Calculated properties

the reaction CH3OH* → CH3* + OH* on Ru(0001) precovered with 1.3 (EtCp) per nm², 1.59 nm² cell by rev-vdW-DF2 (remark: this method missed its lab check on clean surfaces' barriers; only an estimate, as no saddle converged) => activation barrier from the adsorbed reactant 1.35 eV, reverse activation barrier from the separately adsorbed products 2.21 eV, energy of the transition state relative to the gas-phase reactant 0.70 eV
the reaction BH2OC(CH3)(CHC(CH3)(O))* → acac* + BH2* on Mo(111), acac: acetylacetonate by optB88-vdW//rev-vdW-DF2 (remark: the same calculation in rev-vdW-DF2 missed its lab check) => activation barrier from the adsorbed reactant 0.24 eV, energy of the transition state relative to the gas-phase reactant -2.61 eV
elementary step CNH* + * → CN* + H* on tetragonal MoSi$_2$(112) with Si termination by RPBE//rev-vdW-DF2 => activation barrier from the adsorbed reactant 0.85 eV
dissociation of adsorbed H$_2$ into 2 H adatoms on Rh(111) at a Cp coverage of 2.5 nm⁻², surface cell area 1.57 nm² by optB88-vdW//rev-vdW-DF2 (remark: the same calculation in rev-vdW-DF2 missed its lab check on clean surfaces' barriers; an adsorbed state may be short-lived; the top lies below the separated reactants or products) => activation barrier from the adsorbed reactant -0.02 eV
the reaction Al(acac)(CH3)* → Al(CH3)* + acac* on Al/Rh-terminated RhAl(110), acac: acetylacetonate by optB88-vdW//rev-vdW-DF2 (remark: the same calculation in rev-vdW-DF2 missed its lab check) => activation barrier from the adsorbed reactant 1.37 eV
CHCHCHCHC(CH)O* dissociation to CHCHCHCHC(C)O* + H* at the (211) surface of iridium by RPBE//rev-vdW-DF2 => activation barrier from the adsorbed reactant 1.03 eV
reaction cyclo[CH(SiH2)CHCHCHCH]* → cyclo[CH(SiH)CHCHCHCH]* + H* on Si-terminated TiSi(210) (axes b < c < a) by rev-vdW-DF2 (remark: this method missed its lab check) => activation barrier from the adsorbed reactant 0.32 eV
loss of one N(CH$_3$)$_2$ ligand from Al(N(CH$_3$)$_2$)2I* to form Al(N(CH$_3$)$_2$)I* and N(CH$_3$)$_2$* on aluminum-terminated Al$_3$Ta(110) by r2SCAN+rVV10//rev-vdW-DF2 (remark: the same calculation in rev-vdW-DF2 missed its lab check) => activation barrier from the adsorbed reactant 1.04 eV, energy of the transition state relative to the gas-phase reactant -2.37 eV
the reaction SiHF3* → SiF3* + H* on Si-terminated tetragonal WSi2(112) by rev-vdW-DF2 (remark: this method missed its lab check) => activation barrier from the adsorbed reactant 0.59 eV, energy of the transition state relative to the gas-phase reactant 0.36 eV
dissociation of adsorbed CH$_3$CHCH$_2$ into adsorbed CH$_3$CHCH and H on the Co/Si-terminated CoSi(100) surface by rev-vdW-DF2 (remark: this method missed its lab check) => activation barrier from the adsorbed reactant 1.00 eV, energy of the transition state relative to the gas-phase reactant -0.32 eV
C$_2$H$_5$* dissociation to CH$_3$CH* + H* on Ni-terminated δ-Ni$_2$Si(100) (cell axes ordered b < a < c) by r2SCAN+rVV10//rev-vdW-DF2 (remark: the same calculation in rev-vdW-DF2 missed its lab check) => activation barrier from the adsorbed reactant 0.72 eV
scission of surface-bound C$_2$H$_5$ into surface-bound CH$_3$ and CH$_2$ on the Hf/N termination of HfN(100) by RPBE//rev-vdW-DF2 (remark: the program warned about an electronic state) => activation barrier from the adsorbed reactant 1.97 eV
reaction AlH(acac)* → AlH* + acac* on Al-terminated RuAl(100), acac: acetylacetonate by optB88-vdW//rev-vdW-DF2 (remark: the same calculation in rev-vdW-DF2 missed its lab check; an earlier saddle may be higher; the saddle is mainly another motion than the bond's breaking) => activation barrier from the adsorbed reactant 1.66 eV
reaction CN* → C* + N* on Al/Ni-terminated NiAl(110) precovered with 10.7 O per nm², surface cell area 0.94 nm² by optB88-vdW//rev-vdW-DF2 (remark: the same calculation in rev-vdW-DF2 missed its lab check on clean surfaces' barriers; the surface itself rearranges) => activation barrier from the adsorbed reactant 1.85 eV, reverse activation barrier from the separately adsorbed products 2.05 eV, energy of the transition state less that on the clean surface, both relative to the gas 0.23 eV
the reaction CH3CO* → CH3* + CO* on Pt(111) by optB88-vdW//rev-vdW-DF2 (remark: the same calculation in rev-vdW-DF2 missed its lab check) => activation barrier from the adsorbed reactant 1.38 eV
formation of SiOC(CH$_3$)(CHC(CH$_3$)(O))* and H* from SiHOC(CH$_3$)(CHC(CH$_3$)(O))* on the PtSi(011) surface terminated by Si atoms (axes chosen so that b < a < c) by optB88-vdW//rev-vdW-DF2 (remark: the same calculation in rev-vdW-DF2 missed its lab check) => activation barrier from the adsorbed reactant 0.62 eV
surface decomposition of Al(CH$_3$)* to Al* + CH$_3$* on the mixed Al/Sc termination of Al$_3$Sc(111) by RPBE//rev-vdW-DF2 (remark: a stray imaginary mode, so a lower structure may lie near) => activation barrier from the adsorbed reactant 1.39 eV
surface reaction Ta(NH)Cl$_2$(a) → Ta(NH)Cl(a) + Cl(a) on the N termination of ε-TaN(10-11) by optB88-vdW//rev-vdW-DF2 (remark: the same calculation in rev-vdW-DF2 missed its lab check; the barrier may be far too high, as the path may not begin at the reactant's lowest pose) => activation barrier from the adsorbed reactant 0.67 eV
the reaction Co(CH2CCH2)(CO)2* → Co(CO)2* + CH2CCH2* on Co(0001) by RPBE//rev-vdW-DF2 => activation barrier from the adsorbed reactant 0.31 eV
reaction cyclo[C(CCH3)CCHCHCH]* → cyclo[CCCHCHCH]* + CH3C* on Si-terminated CoSi2(111) by optB88-vdW//rev-vdW-DF2 (remark: the same calculation in rev-vdW-DF2 missed its lab check) => activation barrier from the adsorbed reactant 1.25 eV
the reaction SiIN(C(CH3)(NCH3))(CH3)* → Me-amd* + SiI* on Ni/Si-terminated NiSi(111), Me-amd: N,N'-dimethylacetamidinate by r2SCAN+rVV10//rev-vdW-DF2 (remark: the same calculation in rev-vdW-DF2 missed its lab check; the surface itself rearranges; a lower path, on which other bonds change too, may exist) => activation barrier from the adsorbed reactant 0.46 eV
reaction Ti(CH3)2Cp2* → Ti(CH3)Cp2* + CH3* on Si-terminated C49-TiSi2(021) (axes a < c < b) by rev-vdW-DF2 (remark: this method missed its lab check; only an estimate, as no saddle converged) => activation barrier from the adsorbed reactant 0.30 eV, energy of the transition state relative to the gas-phase reactant -0.96 eV
the reaction Ti(N(CH3)2)2(Cp)* → Ti(N(CH3)2)(Cp)* + N(CH3)2* on N/Ti-terminated TiN(100) by r2SCAN+rVV10//rev-vdW-DF2 (remark: the same calculation in rev-vdW-DF2 missed its lab check) => activation barrier from the adsorbed reactant 1.26 eV
AlFI$_3$(ads) → AlI$_3$(ads) + F(ads) on Al-terminated Al$_3$Ti(110) by optB88-vdW//rev-vdW-DF2 (remark: the same calculation in rev-vdW-DF2 missed its lab check; the path may rise further; only an estimate, as no saddle converged; further bonds break past the saddle) => activation barrier from the adsorbed reactant 0.90 eV
elementary step CH$_3$CH(CH$_3$)NC(CH$_3$)NC(CH$_3$)$_2$O* + * → CH$_3$CH(CH$_3$)NC(CH$_3$)N* + CH$_3$C(CH$_3$)O* on Cu(111) by r2SCAN+rVV10//rev-vdW-DF2 (remark: the same calculation in rev-vdW-DF2 missed its lab check) => activation barrier from the adsorbed reactant 0.83 eV
the reaction Si2Cl6* → 2 SiCl3* on Si-terminated TaSi2(10-12) by rev-vdW-DF2 (remark: this method missed its lab check; a lower path, on which other bonds change too, may exist; DFT didn't follow the whole path) => activation barrier from the adsorbed reactant 0.61 eV, energy of the transition state relative to the gas-phase reactant 0.09 eV
reaction Ir(CH3CH(CH2)CH3)F5* → Ir(CH3C(CH2)CH3)F5* + H* on Al/Ir-terminated IrAl(110) by r2SCAN+rVV10//rev-vdW-DF2 (remark: the same calculation in rev-vdW-DF2 missed its lab check; a bond is so stretched that an adsorbate may be little more than its pieces) => activation barrier from the adsorbed reactant 0.72 eV
decomposition of surface-bound Nb(CH$_2$)(CH$_3$) to surface-bound Nb(CH$_3$) and CH$_2$ on silicon-terminated NbSi$_2$(10-12) by r2SCAN+rVV10//rev-vdW-DF2 (remark: the same calculation in rev-vdW-DF2 missed its lab check) => activation barrier from the adsorbed reactant 0.89 eV
the reaction MoO(NH)(OH)* → MoO(H2O)N* on Mo/N-terminated β-Mo2N(001) by r2SCAN+rVV10//rev-vdW-DF2 (remark: the same calculation in rev-vdW-DF2 missed its lab check) => activation barrier from the adsorbed reactant 1.65 eV
SiHCl$_2$(ads) → SiHCl(ads) + Cl(ads) on Si-terminated Mo$_3$Si(110) by rev-vdW-DF2 (remark: this method missed its lab check) => activation barrier from the adsorbed reactant 0.18 eV
the reaction Ni(cyclo[CCHCHCHCH])(NO)* → Ni(NO)* + cyclo[CCHCHCHCH]* on Ni(111) by rev-vdW-DF2 (remark: this method missed its lab check; a ligand is bound by another atom than usual; close to its periodic image, so may depend on the cell's size) => activation barrier from the adsorbed reactant 1.22 eV
CH$_3$CH$_2$CH$_2$CH$_2$* dissociation to CH$_3$CH$_2$CH$_2$CH* + H* at the (110) surface of tungsten by RPBE//rev-vdW-DF2 => activation barrier from the adsorbed reactant 0.48 eV